compound  system  method  remark  C_Q (e²qQ/h) of ¹⁷O [MHz]
amorphous-phase InGaZnO4  O atom (bonded to 2 In, 1 Ga and 1 Zn; 2.70 Å from the defect) at an O vacancy holding two H (charge +2; as one H on metal and a hydroxyl; the missing O was bonded to 2 Ga and 1 Zn; nearest metals Ga at 2.0 Å, Zn at 2.1 Å, Ga at 2.5 Å, Ga at 3.1 Å and In at 3.4 Å)  HSE06 on r2SCAN geometries  such values missed their lab check; a learned potential made the glass  -2.94